DFT results

r2SCAN+rVV10 run on clean Ir(111) surface, surface Ir atom (bonded to 9 Ir, and to N of the adsorbate; 0.1 Å above the adsorbate-free surface's top heavy atom) beside intact adsorbed pyridine, adsorbed at a surface density of 0.98 × 10¹⁴ per cm² finished: minimum Ir–Ir bond length = 2.71 Å, longest Ir–Ir bond length = 2.78 Å, Ir–N bond length to the adsorbate = 2.14 Å